Computed values

the reaction Cu(dmap)2* → Cu(CH3N(CH3)CH2C(CH3)O)(dmap)* + H* on Al/Cu-terminated θ-CuAl2(101), dmap: 1-dimethylamino-2-propoxide by RPBE//rev-vdW-DF2 (remark: the barrier may be far too high, as the path may not begin at the reactant's lowest pose; it probably has a faster way to split) -> Ea,app (from the gas-phase reactant) -0.80 eV
surface reaction CH3CCH_ads → CH2CCH_ads + H_ads on C54-type TiSi2(131) terminated by both Si and Ti atoms (axis convention a < b < c) by RPBE//rev-vdW-DF2 -> forward barrier Ea,fwd, referenced to the adsorbed reactant 1.09 eV, Ea,app (from the gas-phase reactant) -0.86 eV
parallel-oriented vdW heterobilayer of MgCl2 on GaS whose stacking order changes from AbbA BcA to AbbA CaB by in-plane translation, sites lettered from the bottom, anions in capitals, strained to a common lattice by r²SCAN+rVV10 (remark: not checked against measurements; the shear stress is rough) -> peak interlayer shear stress (out of AbbA BcA stacking) 234 MPa
a-SiO2 with F (reconstructed), one impact of a neutral 50 eV Ar atom, incident along the normal, aimed at a point 0.1 Å from the middle of the widest gap between the top atoms, on a line that passes 1.84 Å from F 0.5 Å below the top and 1.56 Å from O 1.2 Å below the top, slab at 0 K, depths below the host's highest atom, negative above it by r²SCAN molecular dynamics (remark: the total energy wasn't well conserved; one trajectory, not a mean; a learned potential made the glass) -> kinetic energy (KE) of the substrate atoms at a simulation time of 61.8 fs 16.35 eV, kinetic energy (KE) of the substrate atoms at a simulation time of 180.7 fs 15.94 eV, kinetic energy (KE) of the substrate atoms at a simulation time of 335.5 fs 13.02 eV